Formula	System	Method	Smallest-magnitude principal value of the ¹⁴N hyperfine tensor [MHz]	¹⁴N HFC principal value Aii (second largest in magnitude) [MHz]	Largest-magnitude principal value of the ¹⁴N hyperfine tensor [MHz]	Core spin-polarisation contribution to the ¹⁴N Fermi contact term [MHz]
w-AlN	Ti dopant on an Al site paired with a Zn dopant on an Al site (Ti_Al–Zn_Al), charge -1, spin 1/2, about Cs symmetry, nucleus: N with 3 Al at 1.87 Å and 1 Ti at 2.10 Å, 2.1 Å from the atom with the most spin	HSE06	-0.75	-4.11	-4.33	-0.29